Computed values

1. Mn4Ru2Al3Ga3 [No. 139]: DFT-r2SCAN formation energy -0.3 eV per atom
2. TiZrVSe6 [No. 146]: r²SCAN+rVV10 formation energy -1.2 eV per atom
3. Ti3NbCu2Al6 [No. 160]: PET-OMat-S (machine-learned potential) formation energy -0.4 eV per atom
4. CaLa2Ir [R-3m]: BLYP (remark: doubtful: it includes the strain energy of another functional's geometry) formation energy -0.5 eV per atom
5. chalcopyrite copper thiogallate [No. 122]: DFT-r2SCAN formation energy -0.7 eV per atom
6. LaPdGeP [No. 129]: DFT-HSE06 (remark: doubtful: it includes the strain energy of another functional's geometry) formation energy -1.1 eV per atom
7. Hg8S7Se [No. 156]: DFT-PBEsol formation energy -0.2 eV per atom
8. CdSbO2I [No. 11]: DFT-PBEsol formation energy -1.1 eV per atom
9. MgGa2HfO6 [No. 146]: DFT (LDA) (remark: doubtful: it includes the strain energy of another functional's geometry) formation energy -2.8 eV per atom
10. Nb4InC2Se [No. 187]: r²SCAN-L formation energy -0.6 eV per atom
11. TiMo2NbC4 [Pmm2]: r²SCAN+SOC formation energy -0.4 eV per atom
12. Zn3S2Te [I-4m2]: DFT-PBEsol formation energy -0.6 eV per atom
13. HfSnO [P3m1]: SCAN+rVV10 formation energy -1.7 eV per atom
14. In4GaAs4P [No. 44]: MACE-MPA-0 (machine-learned potential) formation energy -0.3 eV per atom
15. LaYIr2B2N2 [P4mm]: rev-vdW-DF2 (remark: doubtful: it includes the strain energy of another functional's geometry) formation energy -1.2 eV per atom
16. HfNiSi4 [No. 166]: r²SCAN+rVV10 formation energy -0.4 eV per atom